DFT results

[GGA-PBEsol] Au1 C1 Sr2, film, in (001) orientation,, ~10 Å thick: calculated bandgap energy = 0.00 eV